Relaxed structures from a DFT study of the reaction Al(CH3CH(CH2)CH3)3* → Al(CH3CH(CH2)CH3)2* + CH3CH(CH2)CH3* on Al/Sc-terminated Al3Sc(111) precovered with 15.3 Al per nm²

They can include metastable forms and reference structures, such as a clean host or a free molecule. Learned potentials proposed many of the starting structures, and made any amorphous part.

A slab (Al115Sc28), relaxed in rev-vdW-DF2 with the first 56 atoms held:
143
Lattice="15.3199 0 0 -7.66 13.2674 0 0 0 30" pbc="T T F"
Sc 0 0 6
Al 7.66 0 6
Al 2.736 0.948 6
Al 10.396 0.948 6
Sc 5.471 1.895 6
Al 13.131 1.895 6
Al 0.547 2.843 6
Al 8.207 2.843 6
Al 3.283 3.791 6
Sc 10.943 3.791 6
Al -1.641 4.738 6
Al 6.019 4.738 6
Sc 1.094 5.686 6
Al 8.754 5.686 6
Al -3.83 6.634 6
Al 3.83 6.634 6
Al -1.094 7.581 6
Sc 6.566 7.581 6
Al 1.641 8.529 6
Al 9.301 8.529 6
Sc -3.283 9.477 6
Al 4.377 9.477 6
Al -0.547 10.424 6
Al 7.113 10.424 6
Al -5.471 11.372 6
Sc 2.189 11.372 6
Al -2.736 12.32 6
Al 4.924 12.32 6
Al 6.019 0.316 8.364
Al 13.678 0.316 8.364
Al 1.094 1.264 8.364
Sc 8.754 1.264 8.364
Al 3.83 2.211 8.364
Al 11.49 2.211 8.364
Sc -1.094 3.159 8.364
Al 6.566 3.159 8.364
Al 1.641 4.107 8.364
Al 9.301 4.107 8.364
Sc 4.377 5.054 8.364
Al 12.037 5.054 8.364
Al -0.547 6.002 8.364
Al 7.113 6.002 8.364
Al 2.189 6.95 8.364
Sc 9.848 6.95 8.364
Al -2.736 7.897 8.364
Al 4.924 7.897 8.364
Sc 0 8.845 8.364
Al 7.66 8.845 8.364
Al -4.924 9.793 8.364
Al 2.736 9.793 8.364
Al -2.189 10.74 8.364
Sc 5.471 10.74 8.364
Al 0.547 11.688 8.364
Al 8.207 11.688 8.364
Sc -4.377 12.636 8.364
Al 3.283 12.636 8.364
Al 4.396 0.634 10.742
Al -0.54 1.601 10.725
Sc 2.206 2.531 10.746
Al 4.927 3.488 10.742
Sc 7.661 4.423 10.744
Al 5.452 6.316 10.716
Al 8.224 7.258 10.715
Al -4.379 8.186 10.713
Sc 3.274 8.222 10.735
Al -1.644 9.141 10.721
Al 6.006 9.183 10.701
Sc 8.757 10.107 10.743
Al -3.83 11.062 10.722
Al 3.806 11.069 10.748
Al 6.556 12.002 10.715
Al -5.992 12.953 10.713
Sc 12.037 0.638 10.759
Al 7.132 1.577 10.757
Al 9.85 2.523 10.76
Al 12.61 3.471 10.765
Al 0.024 4.437 10.835
Al 10.41 5.349 10.755
Al 2.726 5.38 10.817
Sc -2.177 6.302 10.763
Al 0.551 7.242 10.82
Al 1.081 10.097 10.754
Sc -1.09 11.998 10.756
Al 1.637 12.965 10.762
Sc 6.57 7.633 12.956
Sc -3.344 9.439 13.01
Sc -7.621 13.26 12.979
Al 2.774 0.928 13.146
Sc 5.523 1.921 13.101
Al 13.198 1.87 13.138
Sc 10.968 3.742 13.137
Al 6.019 4.809 13.095
Al 11.468 6.608 13.147
Al 9.283 8.502 13.134
Al 1.638 8.559 13.147
Al 4.371 9.515 13.139
Al -0.61 10.365 13.133
Al 7.098 10.445 13.14
Al -5.465 11.393 13.146
Sc 2.121 11.395 13.123
Al 7.631 0.014 13.175
Al 10.392 0.921 13.221
Al 0.593 2.808 13.172
Al 8.238 2.875 13.178
Al 3.355 3.803 13.186
Al 8.749 5.711 13.177
Al 3.87 6.675 13.152
Al -1.093 7.624 13.247
Al -2.752 12.288 13.181
Al 4.936 12.304 13.177
Al -1.642 4.702 13.294
Sc 1.127 5.682 13.454
Al 13.797 0.257 15.431
Al 6.999 6.094 15.429
Al 5.039 8.109 15.447
Al 1.21 1.163 15.454
Al 3.924 1.68 15.546
Al -3.132 7.903 15.504
Al 7.628 8.91 15.49
Al -5.081 9.789 15.489
Al 3.04 9.908 15.503
Al -2.396 10.623 15.507
Al 8.21 11.684 15.497
Al 5.159 4.079 15.596
Al 9.097 4.452 15.616
Al 11.724 5.229 15.563
Al 0.403 10.577 15.642
Al 3.582 12.616 15.61
Al -1.745 13.208 15.598
Al 7.242 2.325 15.673
Al 12.554 2.629 15.679
Al -0.301 3.594 15.738
Al -1.03 6.221 15.689
Al 1.179 7.867 15.741
Al 10.048 2.015 15.794
Al 2.336 3.72 15.778
Al 3.323 6.195 15.841
Al 9.615 7.092 15.826
Al 5.634 10.808 15.818
Al -4.482 12.397 15.845
Al 0.929 13.113 15.794
Al -1.066 8.754 16.949
Al 1.059 5.573 17.211
